Computed values

We ran PBE on CaMn2Pb2 (I4/mmm) (spins ferromagnetic) and found that its magnetic moment per atom is 1.47 μB per atom.
When LiBr (Fm-3m) at ambient pressure is measured, a = 5.49 Å (298 K) and the density is 3.46 g/cm³ (theoretical density). When rocksalt lithium bromide (Fm-3m) (at 1 gigapascals) is calculated with r2SCAN, the cell parameter a is 5.400 Å, the calculated density is 3.663 g/cm^3, the average nearest-neighbor distance ⟨dNN⟩ is 2.700 Å, the distance from lithium to the closest atom in its first coordination shell is 2.700 Å, the longest center-to-vertex distance in the Li coordination polyhedron is 2.700 Å and the relative volume variation is -3.081 %.
We ran MACE-MPA-0+D3(BJ) (machine-learned potential) on AlGaIn₃P₅ (R3m) and found that its average volume per atom is 23.6 A^3/atom.
When Al₈C₃Si₃ (C2/m) is calculated with PBEsol, the average volume per atom is 15.5 A^3/atom.
When SSeTe₂W₂ (P3m1) ((0001) biaxial strain, ε∥ = +3%, ε⊥ = 0) is calculated with GLLB-SC (remark: doubtful: the gap is so narrow that the bands may be inverted), the electron effective mass m* is 0.53 m_0.
When CHf₃N₄Zr₂ (Immm) ((001)-plane biaxial strain: +3.6%) is calculated with PBEsol, the DOS within ~0.2 eV of EF is 0.289 states/eV per atom, the strain-induced change in total energy is 48.66 meV per atom and the average in-plane stress (tensile positive) is 17.82 GPa.
When HfMoN2 (P-3m1) is calculated with r2SCAN (remark: doubtful), the avg. Fermi velocity vF is 3.573 10⁵ m/s.
We ran PBE+U on CrF₆Li₂ (P4₂/mnm) (uniaxial [001] strain of +1%) and found that its highest spin moment of any atom is 1.973 Bohr magnetons.
We ran PBE+D3(BJ) on As₂Cl₂TaW (P-6m2) and found that its DOS within ~0.2 eV of EF is 0.543 states/eV per atom.
We ran PBE on Hf3V2N5 (Immm) (remark: doubtful) and found that its magnetic moment per atom is 0.10 μB per atom.
We ran PBE+U on CdO₇V₂Zn (C2) (remark: doubtful) and found that its electron effective mass m* is 1.67 m_0.
We ran PBE on Pb3VN3 (Cmcm) and found that its average volume per atom is 19.1 A^3/atom.
When LiZn₂ (P6/mmm) is calculated with PET-OMat-S (machine-learned potential), the E_form is -0.19 eV/atom.
When Ag₂PdSn (Pm) (uniaxial [001] strain of -2%) is calculated with PBE, the DOS within ~0.2 eV of EF is 0.384 states/eV per atom, the strain-induced change in total energy is 1.916 meV per atom and the σ (uniaxial, tension positive) is -1.717 GPa.
We ran PBE0 on Ge5Si (P3m1) (at 1 GPa) and found that its theoretical energy gap is 1.70 eV.
Experiment gives WTe2 (1T', 6-layer polytype) a band gap of 0.06 eV (quantum spin Hall monolayer on bilayer graphene/6H-SiC, ARPES). When tungsten ditelluride (R3m) is calculated with PBE0+SOC, the theoretical energy gap is 1.56 eV.